Simulation summary

According to r2SCAN, SrMgMo2N4 in P-3m1 has a net magnetic moment of 0.00 μB/atom.

At the r2SCAN level, Ga in Cmcm, no. 63 shows a density of 5.78 g/cm³, a cohesive energy of 2.83 eV/atom and a states at Fermi level of 0.157 per eV per atom. In the lab, Ga (Cmce) shows a cohesive energy of 277 kJ/mol (heat of sublimation). In the lab, Ga (alpha (A11), Cmce) shows a density of 5.91 g/cm³.

At the r2SCAN level, a ScRe2Os2B3C2(0001) slab in P63/mmc, no. 194 shows a work function of 2.99 eV.

At the r2SCAN level, a B4C(20-3) slab in Cc, no. 9 (remark: may be polar) shows a surface energy of 3.40 J/m2.

According to r2SCAN, Be4Si3CN8 in P1 has a density of 3.25 g/cm³, an energy above competing phases of 89 meV/atom and a cohesive energy of 5.80 eV/atom.

According to r2SCAN, SrSnC in P63/mmc has a net magnetic moment of 0.00 μB/atom.

According to a learned potential, quasi-harmonic to first order, on a structure that the potential relaxed and DFT didn't, Ni6CoMn8O23F in P1, no. 1 has a mean linear thermal expansion at 300 K by a learned potential of 6.7 10⁻⁶/K, a mean linear thermal expansion from 300 to 1000 K by a learned potential of 8.6 10⁻⁶/K, a mean Grüneisen parameter at 300 K by a learned potential of 1.28 and a thermal pressure coefficient at 300 K by a learned potential of 4.11 MPa/K.

At the r2SCAN level, NiNb2N4 in Pmc21, no. 26 shows a largest atomic moment of 1.46 μB and a magnetisation of 0.00 T.

According to r2SCAN, the (11-20) surface of Cs4LiMgFe2(CN)12 in R-3m has a work function of 6.06 eV.

According to HSE06, Cs3Tl2Sn4 in Immm has a calculated least direct gap of 1.32 eV and a calculated band gap with spin-orbit coupling of 1.20 eV.

At the r2SCAN level, Th3Ga2S2 in Immm, no. 71 shows a volume of 25.4 Å³/atom.

According to PBEsol+DMFT at 600 K, LiMn2O4 in P-4m2, no. 115 (double counting: following, bands: pbesol, kelvin: 600) has a magnetic ions' share of the states at the poorer edge of the gap by DMFT, taken as 0 if there is no gap or a wide band sets it of 25 %.

According to r²SCAN+rVV10, AlCrGeSe5 in P2/c, no. 13 has a calculated least direct gap of 1.25 eV.

According to HSE06, KCaGd2Y3O5Cl6 in Cm, no. 8 has a formation energy of -2.93 eV/atom.

According to r2SCAN, Ni2Mn3O8 in P-1, no. 2 has a calculated least direct gap of 1.38 eV.

At the r2SCAN level, Ni3Ga2Ge in P-62m shows a net magnetic moment of 0.00 μB/atom.